Computed values

With PBEsol, we obtain for the band of the bend of OH bonded to Si (mixed with the Si-O stretch of OH bonded to Si; the higher in wavenumber of 2 such; one mode per cell) at the reacting site before the step O-HfCl3* + NH3 → O-HfCl2(NH2)* + HCl (earlier: HfCl4 binds at O-H and loses Cl as HCl) on α-cristobalite SiO$_{2}$(101) with a single-silanol density of 4.9 nm⁻² (1.6 nm² cell) (remark: such values missed their lab check in r2SCAN+rVV10) a harmonic normal-mode frequency of 908 cm-1.